Computed values

Q: What does r²SCAN+rVV10 give for CuGaS2 (101) (I-42d)/MgCl2 (0001) (P-3m1)?
A: The work of separation W_sep is 0.17 J/m2, the shortest distance across the interface is 3.41 Å and the interfacial dipole energy is 0.11 eV.